DFT results

| crystal | symmetry | case | functional | remark | result |
|---|---|---|---|---|---|
| amorphous In-Ga-Zn oxide (In:Ga:Zn = 1:3:6) | - | O atom (bonded to 4 Zn; 2.66 Å from the defect) at interstitial H (charge -1; as H on metal; nearest metals Zn at 1.7 Å, Ga at 1.7 Å, Zn at 2.5 Å, Zn at 2.9 Å and Zn at 3.1 Å) | DFT-r2SCAN | such values missed their lab check; a learned potential made the glass; usually not the lowest form at this charge; the sign means little, as η is near 1 | quadrupole coupling C_Q of ¹⁷O -2.82 MHz; field-gradient asymmetry η 0.98 |
| 6-layer WS₂ with the layer registry AbA/BcB/CaC/BcB/AbA/BcB | - | atomic planes listed from the bottom, A/B/C for anions and a/b/c for cations | DFT (LDA) | not checked against measurements | mean electrostatic potential at layer 2's atoms minus layer 1's (from the bottom) -67.1 mV; mean electrostatic potential at layer 3's atoms minus layer 2's (from the bottom) -77.8 mV; mean electrostatic potential at layer 4's atoms minus layer 3's (from the bottom) 77.3 mV; mean electrostatic potential at layer 5's atoms minus layer 4's (from the bottom) 78.3 mV; mean electrostatic potential at layer 6's atoms minus layer 5's (from the bottom) -90.7 mV |
| HfN | Fm-3m | interstitial Br (Brᵢ) diffusion, resting configuration: Br substitutes for N and expels it, in Br₂ gas at 1 bar, ideal dilute solution without compound formation | PBEsol + harmonic transition-state theory on rescaled r2SCAN geometries and vibrations | not checked against measurements; the small cell strains the interstitial, raising its energy; the small cell strains the saddle, raising its energy | log10 of the permeability in atoms/(m s) (100 °C) -154.1; log10 of the permeability in atoms/(m s) (400 °C) -77.8; log10 of the permeability in atoms/(m s) (800 °C) -42.4 |
| amorphous SiO₂ with 4.1 OH/nm² | - | reaction O-H* + O-Ta(NMe2)4* → (O)2Ta(NMe2)3* + HNMe2 (later ligand exchange; following O-H* + Ta(NMe2)5 → O-Ta(NMe2)4* + HNMe2; the grafted Ta is bonded to one O of the surface), in-plane supercell area 1.45 nm² | r2SCAN+rVV10 | not checked against measurements; one patch of a glass that a learned potential made | reaction energy (to the separated products) 0.14 eV; reaction energy (to the separated products, at the best site found) -0.04 eV; reaction energy (to the adsorbed products, before desorption) -0.76 eV; desorption energy of the gaseous product 0.89 eV |
| the reaction Co(iPr-amd)2(g) + Si2Cl6(g) → CoSi2(s) + 6 C2H4(g) + 4 HCN(g) + 6 HCl(g) | - | iPr-amd: N,N'-diisopropylacetamidinate | RPBE//rev-vdW-DF2 | this method missed its lab check, putting depositions too far uphill | electronic reaction energy 11.67 eV; reaction free energy with each gas at 1 bar (200 °C) -0.16 eV; reaction free energy with each gas at 1 bar (300 °C) -2.30 eV; reaction free energy with each gas at 1 bar (400 °C) -4.43 eV |
| amorphous indium gallium zinc oxide with an atomic ratio of In:Ga:Zn = 1:1:4 | - | Zn atom (bonded to 3 O; to 4 O without the defect; 2.24 Å from the defect) at an O vacancy (charge 0; the missing O was bonded to 1 Ga and 2 Zn; nearest metals Ga at 1.5 Å, Zn at 1.7 Å, Zn at 2.2 Å, Zn at 3.1 Å and Zn at 3.2 Å) | HSE06 on r2SCAN geometries | such values missed their lab check; a learned potential made the glass | quadrupole coupling C_Q of ⁶⁷Zn 40.5 MHz |
| β-Si3N4(0001) with 6.0 NH2 and 6.0 NH per nm² | - | band of the scissor of NH2 bonded to Si (6 modes per cell) at the reacting site before the step N-H* + HfBr4 → N-HfBr3* + HBr, 1.5 nm² cell | r2SCAN+rVV10 | such values missed their lab check in r2SCAN+rVV10 | harmonic wavenumber of the band's lowest mode 1522 cm-1; harmonic wavenumber of the band's highest mode 1538 cm-1; harmonic wavenumber (as seen by a field normal to the surface) 1537 cm-1; harmonic wavenumber (as seen by a field parallel to the surface) 1524 cm-1 |
| diffusive transport of titanium along the Σ3[1-10](111) symmetric tilt GB in rhodium (fcc) | - | - | DFT-PBEsol | the same calculation in r2SCAN missed its lab check | activation energy including any defect formation (along [1-10]) 3.63 eV; activation energy including any defect formation (along [11-2]) 3.63 eV; activation energy in the easiest direction minus the bulk's -0.44 eV; activation energy in the easiest direction minus the bulk's, plus the segregation energy -0.54 eV |
| a shorted capacitor of polar (Pca21) ZrO2 (001) between Mo(110) electrodes | - | 8 cation planes thick, bcc Mo strained to fit the film, abrupt single-domain model, polarization counted from cubic fluorite, with 1/2 N added for each outermost cation at its top interface, polarized toward the top interface | RPBE on r2SCAN+rVV10 geometries | not checked against measurements | shift of the top interface's electron barrier from the stoichiometric interface's -0.48 eV |
| RuTi | Pm-3m | cleavage along the (100) plane, stepped cleavage surface, 3.07 Å × 6.13 Å surface cell | PBEsol on rescaled r2SCAN geometries | not checked against measurements; may be of another magnetic state | relaxed work of separation (both faces together, for the lowest structure found in r2SCAN) 6.31 J/m² |
| interstitial oxygen in amorphous indium gallium zinc oxide (In:Ga:Zn = 2:1:2) | - | site whose relaxed q = 0 state is a peroxy group, bonds in Å: first O to Zn 2.00 and In 2.14, second O to Zn 1.93 and In 2.27 | DFT-r2SCAN | a learned potential made the glass; not checked against measurements, and a related check on crystals missed; a single hole may be bound too weakly; one site in one model; includes a lasting rearrangement of the glass | transition level below conduction band (-1/-2) 0.54 eV; transition level above valence band (-1/-2) 0.67 eV |
| Ti₅Si₃ | P6₃/mcm | K diffusion via vacancies, Ti sublattice, paired with V_Ti, rich limits at the elemental references or the onset of spontaneous vacancy formation, other compounds not considered | PBEsol on r2SCAN geometries | the same calculation in r2SCAN missed its lab check; diffusion in real samples may be far faster | activation energy of diffusion with equilibrium vacancies (Ti-rich) 5.36 eV; activation energy of diffusion with equilibrium vacancies (Si-rich) 4.02 eV |
| amorphous indium zinc oxide with an atomic In:Zn ratio of 5:1 | - | In atom (bonded to 5 O and 1 H; to 6 O without the defect; 1.89 Å from the defect) at interstitial H (charge -1; as H on metal; nearest metals In at 1.8 Å, In at 1.9 Å, In at 3.0 Å, In at 3.5 Å and Zn at 3.6 Å) | HSE06 on r2SCAN geometries | such values missed their lab check, which had only other elements; a learned potential made the glass; usually not the lowest form at this charge; the sign means little, as η is near 1 | quadrupole coupling C_Q of ¹¹⁵In -214 MHz |
| the gas-phase ligand exchange TiF4 + GeH4 → TiHF3 + GeH3F | - | - | PW6B95-D3(BJ)//ωB97X-D3(BJ) | not checked against measurements | reaction enthalpy at 298 K 140.7 kJ/mol |
| charge-compensated Ga-doped tetragonal ZrO₂ (P42/nmc) with Ga on 12.5% of cation sites and vacancies on 3.12% of O sites | - | in-plane cell vectors of the polar phase's (111) plane scaled by -2% biaxial strain, own orientation of lowest energy, one special quasi-random Zr₂₈Ga₄O₆₂ cell | DFT-r2SCAN | the same calculation in r2SCAN+rVV10 missed its lab check; the monoclinic phase is strongly distorted; the tetragonal cell is distorted, and is tetragonal only on average | energy relative to the monoclinic film -41.6 meV per formula unit |
| Al(CH₃) adsorbate on D0₂₃-type ZrAl₃(110), Al termination | - | - | rev-vdW-DF2 | this method missed its lab check | formation energy (against Al(s), CH4(g) and H2(g)) 0.15 eV |